crystal	space group	case	method	result	expt.
Ba₂BiSnO₆	Fm3̄m, cubic	-	DFT (r2SCAN)	volume 15 Å³/atom	-
LiPbSeBr	P4/nmm, tetragonal	-	DFT (r2SCAN)	mean electron mass 0.25 m_e	-
HfHg	P4/nmm, tetragonal	-	DFT (PBEsol)	logarithmic mean energy of the phonons that couple 9.2 meV; London penetration depth without defects 54 nm; coherence length without defects 91 nm; spread of the superconducting gap over the Fermi surface 45 %; product of λ and the phonons' mean square energy 102 meV²	-
CrB-type ThPt	-	-	DFT (r2SCAN)	density 14.37 g/cm³; energy above competing phases -135 meV/atom; cohesive energy 7.12 eV/atom; states at Fermi level 0.61 per eV per atom	-
Rb₂YbBeI₆	Cmc2₁, orthorhombic	temperature: 300	DFT (r2SCAN)	lattice thermal conductivity in its best direction at 300 K by the Boltzmann equation in r2SCAN 0.25 W/(m K); mean lattice thermal conductivity with one isotope of each element at 300 K by the Boltzmann equation in r2SCAN 0.22 W/(m K); share of the heat-carrying phonons' scattering that is by four-phonon collisions at 300 K by the Boltzmann equation in r2SCAN 18 %; free path beyond which half of the heat is carried at 300 K by the Boltzmann equation in r2SCAN 10.7 nm; lattice thermal conductivity along a at 300 K by the Boltzmann equation in r2SCAN 0.22 W/(m K); lattice thermal conductivity along b at 300 K by the Boltzmann equation in r2SCAN 0.20 W/(m K)	-
Li₅P	P3̄m1, trigonal	-	DFT (r2SCAN)	density 1.27 g/cm³; cohesive energy 2.33 eV/atom; states at Fermi level 0.073 per eV per atom	-
AuI	P42/ncm	-	r²SCAN+D4, averaged at 300 K	mean hole mass 0.61 mₑ	-
dibarium titanate	Fmm2, orthorhombic	-	r²SCAN, of the electrons alone, at long wavelengths	refractive index 2.152; birefringence 0.036	Ba2TiO4 (P21/c): refractive index 1.891 (at 589 nm, least principal value)
MgNi₂Be₃	P6/mmm, hexagonal	-	DFT (r2SCAN)	energy of formation -0.2 eV/atom	-
LaTeCl	Pnma, orthorhombic	-	HSE06+D3	volume 27 Å³/atom	-
AgZn₃	P6₃/mmc, hexagonal	-	DFT (r2SCAN)	energy of formation 0.0 eV/atom	-
Li₂AuSb	F4̄3m, cubic	-	DFT (r2SCAN)	width of the hyperbolic range of photon energy 0.00 eV; chroma C* 0.00; lightness L* 70; redness a* 0.00; yellowness b* 0.00; least plasma energy over polarisations 1.58 eV	-